Computed values

Calculations on randomly distributed F_Ni substitutional defects in Ni-Al compound NiAl in #221 (Ni-site fraction 12%, overall site fraction 6.1/100, no phonons, direction-averaged) with PBEsol + Kubo-Greenwood (remark: many defects may have changed form on relaxing) yield a residual resistivity of 59.4 μΩ cm and a residual resistivity per defect concentration of 9.7 μΩ cm per % of sites.
Calculations on randomly placed Ga atoms on Al sites in RuAl in Pm-3m (6.1 per 100 lattice sites, or 12% of the Al sites, atoms at rest, averaged over directions) with r2SCAN + Kubo-Greenwood on PBEsol geometries yield a residual resistivity of 2.2 μΩ cm and a residual resistivity per defect concentration of 0.36 μΩ cm per % of sites.
Calculations on randomly distributed Co_Ni substitutional defects in nickel silicide (NiSi) in #62 (Ni-site fraction 6%, overall site fraction 3.1/100, no phonons, direction-averaged) with PBEsol + Kubo-Greenwood (remark: the extrapolation to zero broadening is over 20% unsure) yield a residual resistivity of 6.7 μΩ cm and a residual resistivity per defect concentration of 2.1 μΩ cm per % of sites.
With LDA + Kubo-Greenwood on PBEsol geometries, we obtain for randomly distributed Nb_Al substitutional defects in Nb-Al compound Nb3Al in #223 (Al-site fraction 25%, overall site fraction 6.2/100, no phonons, direction-averaged) (remark: may be somewhat high, as the method gives the perfect crystal a resistivity too) a residual resistivity of 59.1 μΩ cm and a residual resistivity per defect concentration of 9.5 μΩ cm per % of sites.
Calculations on anti-site disordering in Co-Al compound CoAl in #221 (Bragg–Williams S = 0.75 (1 perfect order, 0 complete disorder), ferromagnetic initial moments, no thermal vibrations, orientationally averaged, spin-up and spin-down channels conducting in parallel) with PBEsol + Kubo-Greenwood (remark: not checked against measurements; spin mixing could raise it; functionals differ widely on it; from only two cells) yield a residual resistivity of 128 μΩ cm.
With LDA + Kubo-Greenwood on PBEsol geometries, we obtain for randomly distributed W_Rh substitutional defects in Rh-Al compound RhAl in #221 (Rh-site fraction 24%, overall site fraction 11.8/100, no phonons, direction-averaged) a residual resistivity of 151 μΩ cm and a residual resistivity per defect concentration of 13 μΩ cm per % of sites.
With PBEsol + Kubo-Greenwood, we obtain for randomly distributed Zn_W substitutional defects in W in #229 (c = 12.0/100 per lattice site, no phonons, direction-averaged) (remark: spin-orbit coupling, which is left out, would probably raise it) a residual resistivity of 83.1 μΩ cm and a residual resistivity per defect concentration of 6.9 μΩ cm per % of sites.